DFT results

When LiTiTe₂ (No. 164) is calculated with r²SCAN+rVV10, the computed band gap is 0.0 eV. When Na₂ZnS₂ (No. 72) is calculated with HSE06, the computed band gap is 3.6 eV. We ran DD-r²SCANH with spin-orbit coupling on SrBe₃O₄ (No. 190) and found that its computed band gap is 7.4 eV. When K₂MgCl₄ (No. 139) is calculated with evGW0, the computed band gap is 8.7 eV. We ran HSE06 on rhombohedral SbI3 (R-3) and found that its computed band gap is 2.6 eV. Experimentally, it has a band gap of 2.3 eV. When BaSr₃Al₈ (No. 99) is calculated with r2SCAN, the computed band gap is 0.0 eV. We ran r²SCAN+rVV10 on α-BaCu₂S₂ and found that its computed band gap is 1.3 eV. As measured, BaCu2S2 (Pnma) has a band gap of 2.3 eV (α). When CsAuF₆ (No. 148) is calculated with DD-r²SCANH with spin-orbit coupling, the computed band gap is 7.3 eV.